Simulation summary

Q: What does r2SCAN on r2SCAN+rVV10 geometries give for the adsorbed product of the step O-Hf(OMe)3* + H2S → O-Hf(OMe)2(SH)* + MeOH (earlier: Hf(OMe)4 monomer binds at O-H and loses OMe as MeOH) on hydroxylated α-cristobalite SiO2(101) (single silanols, 4.9 OH/nm²) (θ = 0.61 nm⁻²) (remark: the product may have lower forms)?
A: The shift of the vacuum level by the adsorbate (relative to the adsorbate-free surface) is -0.28 eV.

Q: What does r2SCAN on r2SCAN+rVV10 geometries give for intact adsorbed MeSH on bare alpha-Al2O3 (0001) (θ = 0.73 nm⁻²)?
A: The shift of the vacuum level by the adsorbate (relative to the adsorbate-free surface) is -0.50 eV.

Task: estimate the r2SCAN on r2SCAN+rVV10 geometries result for intact adsorbed H2S on pristine (-111) facet of m-HfO2 (θ = 0.76 nm⁻²) (remark: at best metastable, as a reacted form is lower).
Answer: shift of the vacuum level by the adsorbate (relative to the adsorbate-free surface) -0.13 eV

Task: estimate the r2SCAN on r2SCAN+rVV10 geometries result for reacted Cl2 (split into Cl (on Si) and Cl (with no bond to the surface)) on Si(100)-(2×1), with one NH2 and one H on each dimer, and every NH2 on the same side of the row (coverage 0.85 per nm²) (remark: other products may be lower).
Answer: shift of the vacuum level by the adsorbate (relative to the adsorbate-free surface) 0.66 eV

Q: What does r2SCAN on r2SCAN+rVV10 geometries give for the adsorbed product of the step Ru(chd)(CO)3 → Ru(chd)(CO)2* + CO (chd = 1,3-cyclohexadiene) on β-Si3N4(0001) slab terminated by 6.0 NH2 and 6.0 NH per square nanometer of surface (θ = 0.67 nm⁻²) (remark: the product may have lower forms)?
A: The shift of the vacuum level by the adsorbate (relative to the adsorbate-free surface) is 0.64 eV.